First-principles data

Compound; Symmetry; observed; Functional; Result
K2TlFe3O6; C2; -; DFT-r2SCAN; "D_calc 4.72 g/cm^3; cohesive energy 4.49 eV/atom"
CsH; Fd-3m, #227; "CsH (Fm-3m): cohesive energy 82 kcal/mol (atomization energy per formula unit); CsH (rock salt, Fm-3m): density 3.42 g/cm³ (direct determination)"; DFT-r2SCAN; "D_calc 3.52 g/cm^3; E_hull (compound itself excluded from the hull) 437 meV atom⁻¹; cohesive energy 1.33 eV/atom"
CsPbInSe3; Cmcm, #63; -; r²SCAN+rVV10; "D_calc 5.63 g/cm^3; E_hull (compound itself excluded from the hull) 59 meV atom⁻¹; cohesive energy 3.38 eV/atom"
BaMgPt; Pnma, #62; -; DFT-r2SCAN; "D_calc 7.37 g/cm^3; cohesive energy 3.86 eV/atom; N(EF) 0.35 per eV per atom"